First-principles data

Crystal, Method, Result
CuGaTe2(110) [I-42d]/ZnTe(110) [F-43m], r²SCAN+rVV10, hole barrier from CuGaTe2 into ZnTe 0.56 eV
"β-(Al0.75Ga0.25)2O3–β-Al0.25In0.25Ga1.5O3 heterointerface, (010) orientation, at the in-plane lattice constant of β-Al0.5Ga1.5O3", a dielectric-dependent hybrid + SOC, electron barrier from β-(Al0.75Ga0.25)2O3 into β-Al0.25In0.25Ga1.5O3 -1.565 eV; calculated band gap of β-(Al0.75Ga0.25)2O3 6.785 eV; calculated band gap of β-Al0.25In0.25Ga1.5O3 5.059 eV